monoclinic aluminum chloride (AlCl3) (space group C2/m, #12), at 1 GPa; PBE+D3(BJ) (remark: without LO-TO splitting); highest zone-center phonon 445 cm-1
rhombohedral In4NP2As (space group R3m, #160); PBE; volume 24.4 Å³/atom